Simulation summary

Crystal & System & Method & Remark & Result \\
\hline
vacuum-separated ZrO$_{2}$ (100) slab containing 6 cation planes and constructed from the antipolar orthorhombic structure (space group Pbca) & indexed with a = 10.1 Å, b = 5.3 Å, c = 5.1 Å, 1 × (O → NH) per 27 Å² on each surface & r2SCAN+rVV10 & not checked against measurements & effective coordination number in cation layer 1 (counted from the surface, mean of both faces) 5.0; effective coordination number in cation layer 2 (counted from the surface, mean of both faces) 6.0; effective coordination number in cation layer 3 (counted from the surface, mean of both faces) 6.8 \\
amorphous oxide of In and Zn in the atomic ratio 1:3 & Zn atom (bonded to 4 O; 3.61 Å from the defect) at an O vacancy (charge 0; the missing O was bonded to 1 In and 3 Zn; nearest metals Zn at 1.4 Å, Zn at 1.8 Å, In at 2.0 Å, Zn at 2.5 Å and Zn at 3.1 Å) & HSE06 on r2SCAN geometries & such values missed their lab check; a learned potential made the glass; the structure isn't a minimum in HSE06; the sign means little, as η is near 1 & quadrupole coupling C_Q of ⁶⁷Zn 19.5 MHz \\
gaseous Ti(N(CH3)2)4 & 10 Pa in 100 Pa of N2 & unimolecular rate theory on CCSD(T)//PBE0-D3(BJ) & the same calculation in ωB97M-V missed its lab check on main-group rates & log10 of the total one-step unimolecular decomposition rate in s⁻¹ (100 °C) -10.8; log10 of the total one-step unimolecular decomposition rate in s⁻¹ (200 °C) -4.5; log10 of the total one-step unimolecular decomposition rate in s⁻¹ (300 °C) -0.7; log10 of the total one-step unimolecular decomposition rate in s⁻¹ (400 °C) 1.4; temperature at which the total one-step unimolecular decomposition rate reaches 0.01 s⁻¹ 260 °C \\
amorphous InGaZnO_x (In/Ga/Zn molar ratio 3/1/1) & O atom (bonded to 3 In and 1 Ga; 3.48 Å from the defect) at an O vacancy holding one H (charge -1; as H on metal; the missing O was bonded to 3 In and 1 Ga; nearest metals Ga at 1.4 Å, In at 2.0 Å, In at 2.5 Å, In at 3.6 Å and Ga at 3.9 Å) & HSE06 on r2SCAN geometries & such values missed their lab check; a learned potential made the glass; metals trap two of the electrons, and in HSE06 such forms are almost never as stable as charge +1 & quadrupole coupling C_Q of ¹⁷O 2.00 MHz \\
am-InGaZnO$_{4}$ & In atom (bonded to 6 O; 3.09 Å from the defect) at an O vacancy holding one H (charge -1; as H on metal; the missing O was bonded to 3 In and 1 Zn; nearest metals Zn at 1.6 Å, In at 1.9 Å, In at 2.4 Å, In at 2.4 Å and Ga at 3.5 Å) & DFT-r2SCAN & not checked against measurements; a learned potential made the glass; metals trap two of the electrons, and in HSE06 such forms are almost never as stable as charge +1; without the cell's charged background, about 0.2 eV higher per unit of positive charge; with the core hole its sign may differ & initial-state In 1s binding-energy shift (relative to its element's mean in the defect-free film) -0.07 eV; initial-state In 1s binding-energy shift (relative to the same atom without the defect) -0.12 eV \\
amorphous SiO2 with 4.1 OH per nm², carrying the product of O-H* + RuCpEt(CO)2 → O-Ru(C5H5)(CO)2* + C2H6 & reaction Ru(C5H5)(CO)2* + H2 → RuH(CO)2* + CpH, 1.45 nm² cell & r2SCAN+rVV10 & one patch of a glass that a learned potential made; the precursor's own reaction is doubtful; the slab has a lower form & length of the new Ru-H bond in the product 1.54 Å \\
MoH2Cp2 adsorbed on Mo(110) precovered with 11.4 H per nm² & slab cell with a surface area of 1.75 nm² & r2SCAN+rVV10//rev-vdW-DF2 & the same calculation in rev-vdW-DF2 missed its lab check on clean surfaces; an adsorbed state may be short-lived & adsorption energy (negative if bound) -3.77 eV \\
WS$_{2}$ (4 ML, layer sequence AbA BcB AbA BcB) & stacking read from the bottom up, capitals denote anions, electrostatically doped in a symmetric double-gate geometry, carrier temperature 300 K, ions clamped & rev-vdW-DF2 with spin-orbit coupling & not checked against measurements & share of the carriers on layer 3 from the bottom with 1×10¹³ holes per cm² 0.35; share of the carriers on layer 4 from the bottom with 1×10¹³ holes per cm² 0.12; share of the carriers on layer 1 from the bottom with 0.3×10¹³ holes per cm² 0.11; share of the carriers on layer 2 from the bottom with 0.3×10¹³ holes per cm² 0.43; share of the carriers on layer 3 from the bottom with 0.3×10¹³ holes per cm² 0.36; share of the carriers on layer 4 from the bottom with 0.3×10¹³ holes per cm² 0.10 \\